First-principles data

Formula	Space group	Method	Result
ordered Rb0.5K0.5ClF4	I-4	r²SCAN	electron density-of-states effective mass 19 m0; electron effective density of states (Nc) at 300 K 2e+21 cm⁻³; energy separation to the next conduction band 0.01 eV; mh* 6.4 m0; density-of-states mass md* for holes 6.3 m0; effective density of states in the valence band at 300 K 4e+20 cm⁻³
CaBiO3	C2/m	r²SCAN	energy above the ground-state hull 61 meV/atom; cohesive energy 4.53 eV per atom; crystal density 6.69 g/cm3; spin-orbit-corrected formation energy per atom -1.857 eV per atom